First-principles data

At the HSE06+D3(BJ) level, Se at the S position (4-fold site) in BiSbOS$_2$ (Cmme) (site fraction 1/12) shows a substitution energy of 0.2 eV.
At the HSE06 hybrid DFT level, Se at the O position in delafossite CuInO$_2$ (R$\bar{3}$m) (site fraction 1/14) shows a substitution energy of 3.1 eV.
According to TM, Al at the Cu position in delafossite ScCuO$_2$ (R$\bar{3}$m) (site fraction 1/7) (remark: doubtful: it includes the strain energy of another functional's geometry) has a substitution energy of -1.0 eV.
According to DFT (PBEsol), Hg at the Al position (15-fold site) in Fe$_3$Al$_2$Si$_3$ (P$\bar{1}$) (site fraction 1/8) has a substitution energy of 2.2 eV.
According to HSE06 hybrid DFT, Sn substituting for As in Sc8As3SeS4 (R-3m) (1 in 6) has a substitution energy of 2.5 eV.
At the HSE06 hybrid DFT level, Ge at the Sb position (site 3 of 3) in Ga$_7$As$_2$Sb$_5$ (I$\bar{4}$m2) (site fraction 1/10) shows a substitution energy of 0.9 eV.
At the DFT (PBEsol) level, vanadium at the Nb position (site 2 of 5) in Nb$_{14}$MoIn (P4/mmm) (site fraction 1/28) shows a substitution energy of 0.4 eV.
At the HSE06 hybrid DFT level, Co substituting for Rh in CaYRh4Ge4 (Cmmm) (1 in 12) shows a substitution energy of 1.7 eV.